{"compound": "c-In2O3", "system": "Mo_In-Ga_In associate, charge +1, spin 1, on the In site with 6 O at a mean 2.18 Å and the In site with 6 O at a mean 2.19 Å, about C1 symmetry, nucleus: In with 6 O at 2.16 to 2.27 Å, 3.38 Å from the atom with the most spin", "method": "r2SCAN on HSE06 geometries", "quadrupolar coupling constant CQ of ¹¹⁵In [MHz]": 169, "Voronoi atomic spin population ρ [electrons]": 0.013}
{"compound": "InGaZnO4", "space_group": "P2/m, monoclinic", "system": "point defect W_In, Ga and Zn ordered in rows, charge +2, spin 1/2, on the In site with 6 O at a mean 2.19 Å, about Ci symmetry, nucleus: In with 6 O at 2.13 to 2.29 Å, 3.35 Å from the atom with the most spin, mean of 2 alike", "method": "DD-PBE0 on HSE06 geometries", "remark": "sensitive to the k-mesh", "quadrupolar coupling constant CQ of ¹¹⁵In [MHz]": 165, "Voronoi atomic spin population ρ [electrons]": 0.015}